the reaction Ta(NH)Cl* → TaNCl* + H* on N-terminated ε-TaN(10-11) / optB88-vdW//rev-vdW-DF2 (remark: this method puts whole depositions too far uphill) / reaction energy (each species adsorbed separately) -0.67 eV
amorphous In-Ga oxide (In:Ga = 1:2), O atom (neighbours Ga at 1.84 Å (which has 4 O), Ga at 1.86 Å (5 O), In at 2.40 Å (6 O); 2.36 Å from the defect) at interstitial H (charge -1; as H on metal; nearest metals Ga at 1.5 Å, Ga at 2.2 Å, Ga at 2.8 Å, Ga at 3.1 Å and Ga at 3.7 Å) / r2SCAN (remark: not checked against measurements; a learned potential made the glass; usually not the lowest form at this charge; includes a lasting rearrangement of the glass; without the cell's charged background, about 0.2 eV higher per unit of positive charge; with the core hole its sign may differ) / initial-state O 1s binding-energy shift (relative to its element's mean in the defect-free film) -0.47 eV / initial-state O 1s binding-energy shift (relative to the same atom without the defect) -0.74 eV
tetragonal BaTiO3 [P4mm], Nb on Ti's site / HSE06 (remark: the perfect host is probably unstable at 0 K; a further charge may be stable; this method missed its lab check) / highest stable charge 1 e / lowest stable charge 0.00 e
vapor-phase conversion of Ru(CH2CHCHCH2)(CO)2 into RuH(CH2CHCHCH2)(NH2)(CO)2 via NH3 oxidative addition / PBE0-D3(BJ)//ωB97X-D3(BJ) (remark: the same calculation in ωB97M-V missed its lab check on transition metals' reaction enthalpies; a species has a lower, rearranged form) / reaction enthalpy at 298 K 40.0 kJ/mol
O-precovered Rh(111) (9.9 O per nm²) with adsorbed NH2, surface cell area 1.01 nm² / RPBE//rev-vdW-DF2 (remark: the same calculation in rev-vdW-DF2 missed its lab check on clean surfaces; the layer rearranges into a higher form than its reference, and a lower one may exist; the search may have missed a lower arrangement of the layer) / formation energy (against NH3(g) and H2(g)) 0.92 eV / change in adsorption energy from the clean surface (positive if weaker) 0.84 eV
a parallel bilayer of PtSe2 on ZrS2 sliding from AbC AbC to AbC BcA stacking, sites lettered from the bottom, anions in capitals, strained to a common lattice / r2SCAN+rVV10 (remark: not checked against measurements) / sliding barrier (out of AbC AbC stacking) 24.87 meV per unit cell / sliding barrier per area (out of AbC AbC stacking) 2.118 meV/Å² / sliding barrier (out of AbC BcA stacking) 8.82 meV per unit cell / peak interlayer shear stress (out of AbC AbC stacking) 459 MPa
the gas-phase reaction TiCl3(StBu) → TiCl3(SH) + Me2C=CH2 / ωB97M-V//PBE0-D3(BJ) (remark: not checked against measurements) / reaction enthalpy at 298 K 80.7 kJ/mol / Gibbs energy of reaction at 298 K and 1 bar 24 kJ/mol / Gibbs energy of reaction at 500 K and 1 bar -17 kJ/mol / Gibbs energy of reaction at 700 K and 1 bar -57 kJ/mol
P42/nmc HfO2 with 6.25 cation% Si layered plane by plane into adjacent cation planes normal to the polar phase's b-axis, Hf30Si2O64 supercell, cell shape and volume relaxed to zero stress / r2SCAN+rVV10 / volume per cation site 32.57 Å³
gas-phase ion-pair formation e⁻ + Nb(NtBu)(OH)2 → Nb(OH)2⁻ + NtBu⁺ (rearranged) + e⁻ / r2SCAN-D4//ωB97X-D3(BJ) (remark: not checked against measurements) / thermochemical threshold energy at 0 K 10.77 eV
H-transfer step from adsorbed CH3CHC(O)CCHC to the Mo(110) surface, CH3CHC(O)CCHC* → CH2CHC(O)CCHC* + H* / optB88-vdW//rev-vdW-DF2 (remark: the same calculation in rev-vdW-DF2 missed its lab check) / activation barrier from the adsorbed reactant 0.47 eV
P6₃mc phase of ZnO with 1.39% of its zinc atoms replaced by magnesium (5.9×10²⁰ cm⁻³), periodically doped with neutral impurities, r2SCAN cell parameters from before doping, excluding SOC / r2SCAN (remark: not checked against measurements) / shift of the valence band edge on doping (aligned at the host's cores) -0.014 eV / spectral weight kept by the valence band edge 99 % / share of the valence band edge on Mg 0.0 % / shift of the conduction band edge on doping (aligned at the host's cores) 0.020 eV / spectral weight kept by the conduction band edge 100 % / share of the conduction band edge on Mg 0.3 %
interstitial H in amorphous In-Ga-Zn oxide (In:Ga:Zn = 2:1:1), 171-atom sample no. 7 / HSE06 + transition-state theory with r2SCAN prefactors (remark: a learned potential made the glass; the activation energy is too high, to judge by measurements) / activation energy of the defect's diffusivity (charge +1, 100 to 400 °C) 1.17 eV / log10 of the diffusivity's Arrhenius prefactor in cm²/s (charge +1, 100 to 400 °C) -0.9